Computed values

Crystal & Symmetry & Functional & Remark & ΔH$_{mix}$ relative to AlTaO$_{4}$ (Cmc21) and AlNbO$_{4}$ (Cmc21) [meV/atom] \\
\hline
Al2TaNbO8 & Cm & PBEsol & doubtful: the cell and its end members may not have kept one structure & 1.957 \\